DFT results

Formula  System  Functional  Remark  Co 2p3/2 XPS peak position on a Fermi-referenced binding-energy scale calibrated with one measured line [eV]
bare CoSi2(111), ending in a Si-Co-Si trilayer  surface Co atom (bonded to 7 Si, and to Ti of the adsorbate; 0.5 Å below the adsorbate-free surface's top heavy atom) beside intact adsorbed TiF4, coverage 0.91 per nm²  r2SCAN ΔSCF on r2SCAN+rVV10 geometries  its lab check passed, but had no case like this; its calibration, in a metal, may not carry over  778.77
bare Co(0001)  surface Co atom (bonded to 9 Co, and to Cl of the adsorbate; 0.1 Å above the adsorbate-free surface's top heavy atom; one of 2 alike) beside intact adsorbed MoO2Cl2, coverage 1.19 per nm²  r2SCAN ΔSCF on r2SCAN+rVV10 geometries  its lab check passed, but had no case like this; partly dissociated, with a bond stretched by over 18%; its calibration, in a metal, may not carry over; at best metastable, as a reacted form is lower; about the mean of a spin-split line  778.24